DFT results

With transition-state theory on rev-vdW-DF2//r2SCAN+rVV10, we obtain for the reaction C3H4F3S* + H* → CF3C2H4SH at a full inhibitor layer of CF3C2H4SH (bound by CF3C2H4SH + OH* → C3H4SF3* + H2O; 2.7 per nm²) on amorphous Al$_2$O$_3$ with 7.2 OH/nm² (1.11 nm² supercell) (remark: r2SCAN+rVV10 missed its lab check on layers' densities and losses; one patch of a glass that a learned potential made; the slab has a lower form) an Arrhenius activation energy in the forward direction at 250 °C of 0.09 eV, a decadic logarithm of the rate constant for the forward step in s⁻¹ at 250 °C of 12.1, an Arrhenius activation energy of the gaseous product's desorption step, 250 °C of 0.85 eV and a log10 k$_{des}$ (k$_{des}$ in s⁻¹) for the gaseous product at 250 °C of 10.3.